At the PBEsol (partly with r2SCAN force constants) + T-matrix and Boltzmann transport level, interstitial Fe (Fe_{i}) in sapphire (aluminium oxide) (q = +3, 1 unpaired spin, defect density 1e20 cm⁻³, without phonon-carrier scattering) (remark: the same calculation in r2SCAN missed its lab check on dopants that give free carriers; the defect's scattering is probably a little low; leaves out scattering by the defect's spin or reorientation; sensitive to a small gap between the defect's levels) shows a lattice thermal conductivity at 300 K (perpendicular to c) of 26.2 W/(m K) and a lattice thermal conductivity at 300 K (along c) of 26.5 W/(m K).
At the r2SCAN + T-matrix and Boltzmann transport level, a S substitutional on N (S_{N}) in beta-trisilicon tetranitride (space group P6_3/m) (N 2c site on the threefold axis, -1 charge state, free-carrier scattering neglected, defect concentration 1 × 10²⁰ cm⁻³) (remark: this method missed its lab check on dopants that give free carriers; the defect's scattering is probably a little low; this method makes the pure crystal's conductivity far too high) shows a lattice thermal conductivity at 300 K (perpendicular to c) of 79.5 W/(m K) and a lattice thermal conductivity at 300 K (along c) of 150 W/(m K).